Computed values

Compound  Symmetry  Functional  GH [GPa]  Isotropic Young's modulus in the Voigt–Reuss–Hill (VRH) scheme [GPa]  C11 [GPa]  C12 [GPa]  C44 [GPa]  νH
SnRuSr₂O₆  Fm3̄m, No. 225  MACE-MPA-0 (machine-learned potential)  69.90  180.7  257.0  88.78  61.76  0.292